Simulation summary

Crystal & Case & Method & Remark & D(0 K) [eV] \\
\hline
gas-phase fragmentation of the loose ion–neutral complex CF$_{3}$OCH$_{3}$⁻ to H⁻ + CF$_{3}$OCH$_{2}$ & parent molecule: methyl trifluoromethyl ether & ωB97M-V//ωB97X-D3(BJ) & not checked against measurements & 3.97 \\
gas-phase dissociation InMe2(NMe3)⁺ → InMe2⁺ + NMe3 & - & ωB97M-V//ωB97X-D3(BJ) & not checked against measurements & 1.59 \\
the gas-phase dissociation GeMe(NH2)⁺ → Ge(NH2) + CH3⁺ & - & ωB97M-V//ωB97X-D3(BJ) & not checked against measurements & 4.32 \\
gas-phase dissociation InMe2(acac)⁺ → InMe2 + acac⁺ (rearranged) & acac: acetylacetonato & ωB97M-V//ωB97X-D3(BJ) & not checked against measurements & 4.52 \\
the gas-phase dissociation SiF3(OiPr)⁻ → SiF3 + OiPr⁻ & - & ωB97M-V//ωB97X-D3(BJ) & not checked against measurements; the ion is at best metastable; a dipole-bound anion wouldn't show in this basis & 3.05 \\
gas-phase dissociation i-Si4H10⁻ → SiH(SiH3)2 + SiH3⁻ & - & ωB97M-V//ωB97X-D3(BJ) & not checked against measurements & 1.78 \\
gas-phase dissociation Cu(hfac)(vtms)⁺ → Cu(hfac) + SiMe3(vinyl)⁺ & hfac: hexafluoroacetylacetonato, vtms: vinyltrimethylsilane & ωB97M-V//ωB97X-D3(BJ) & not checked against measurements; the double hybrid and the other functionals disagree & 2.59 \\
the gas-phase dissociation C2H5F⁺ → CH2F⁺ + CH3 & parent molecule: fluoroethane & ωB97M-V//ωB97X-D3(BJ) & not checked against measurements & 1.56 \\
gas-phase reaction GaClI⁻ → GaI + Cl⁻ & - & ωB97M-V//ωB97X-D3(BJ) & not checked against measurements & 1.74 \\
gas-phase dissociation AlH(OMe)2⁻ → Al(OMe)2⁻ + H & - & ωB97M-V//ωB97X-D3(BJ) & not checked against measurements; the ion is at best metastable & 2.05 \\
gas-phase dissociation [(CuH)2]⁺ (rearranged) → CuH⁺ + CuH & - & ωB97M-V//ωB97X-D3(BJ) & not checked against measurements & 2.78 \\
NH$_{2}$⁺ formation by elimination of neutral SiF(NH$_{2}$)$_{2}$ from gas-phase SiF(NH$_{2}$)$_{3}$⁺ & - & ωB97M-V//ωB97X-D3(BJ) & not checked against measurements & 7.04 \\